Calculated properties

amorphous InGaZnO4 (cooled at 270 K/ps), O atom (bonded to 1 In, 1 Ga and 2 Zn; 3.03 Å from the defect) at an O vacancy holding one H (charge -1; as H on metal; the missing O was bonded to 2 In and 2 Ga; nearest metals Ga at 2.1 Å, In at 2.4 Å, Ga at 2.4 Å, In at 2.8 Å and In at 3.2 Å) by LAK on r2SCAN geometries (remark: such values missed their lab check; a learned potential made the glass; it may ionize in a larger cell; metals trap two of the electrons, and in HSE06 such forms are almost never as stable as charge +1; includes a lasting rearrangement of the glass) → quadrupole coupling C_Q of ¹⁷O 1.57 MHz